First-principles data

## ZnSnP₂(110) on MgSiAs₂(110)
r2SCAN+rVV10 results
remark: this method missed its lab check
valence band offset (ZnSnP₂ relative to MgSiAs₂): 0.26 eV
conduction band offset (ZnSnP₂ relative to MgSiAs₂): 0.10 eV